Simulation summary

Task: estimate the r2SCAN with semicore states result for an O atom (bonded to 4 In at 2.21 to 2.28 Å) in non-crystalline InGaZnO4 formed by cooling at 3 kelvin per picosecond (melt-quench model no. 7, without defects) (remark: such values missed their lab check; a learned potential made the glass).
Answer: ¹⁷O quadrupole coupling C_Q (eQV_zz/h) 2.56 MHz